Calculated properties

| Formula | Case | Method | Remark | Result |
|---|---|---|---|---|
| O interstitial near the amorphous Al₂O₃/amorphous In₃GaZn₂O₈ interface | 6.2 Å from interface 2 inside amorphous In₃GaZn₂O₈, coordinated by 1 In + 2 O in the +2 charge state and by 2 In + 1 Zn in the -2 state | HISS | one site in one model; a metastable level in HSE06; the glass itself may hold the carrier; the defect moves or rebonds away from this site; its depth differs with its charge; the same calculation in HSE06 missed its lab check | (0/-1) charge transition level above the VBM of amorphous In₃GaZn₂O₈ 2.54 eV |
| gallium substituting for hafnium near the interface of amorphous HfO₂ on amorphous In₃GaZn₂O₈ | d = 1.2 Å from interface 2 into a-HfO₂, local coordination 6 × O | DFT (r2SCAN) | one site in one model; involves a charge at which the stack's own anions bond to each other; the same calculation in HSE06 missed its lab check | (+1/-1) charge transition level above the VBM of amorphous In₃GaZn₂O₈ 0.73 eV |